First-principles data

| formula | symmetry | case | method | result |
|---|---|---|---|---|
| hafnium tin oxide HfSnO4 | Cmmm | - | WC | calculated band gap E_g 1.91 eV |
| strontium lead tin oxide SrPbSn2O6 | I-42m | - | RPBE | m_e* 0.45 m0 |
| ordered Sn0.75Si0.25C | Amm2 | Imm2 ordering | MACE-MPA-0 (machine-learned potential) | Voigt–Reuss–Hill shear modulus 61.18 GPa; isotropic Young's modulus in the Voigt–Reuss–Hill (VRH) scheme 161.9 GPa; max. Γ phonon freq. (computed cell) 618.8 1/cm; total-energy difference E − E(ordered P-43m) 36.62 meV/atom |
| Al4GeO8 | C2/m | - | PBE | m_e* 0.42 m0 |
| cubic LaCoO3 | Pm-3m | at 3 GPa | PBEsol | average DOS within approximately ±0.2 eV of the Fermi level 0.816 states/eV per atom; spin polarization near E_F -78.80 %; maximum site-projected spin moment 1.208 Bohr magnetons |
| LaThW2B8 | Amm2 | +1.5% biaxial strain in the (001) plane, other dimensions held | LDA | average DOS within approximately ±0.4 eV of the Fermi level 0.260 states/eV per atom |
| LuZnAlC2 | P-4m2 | - | PBE | hole effective mass (harmonic mean over directions) 0.573 m0 |
| ordered GaTe0.5S0.5 | Ima2 | - | PBE | mean atomic volume 26.4 A^3/atom |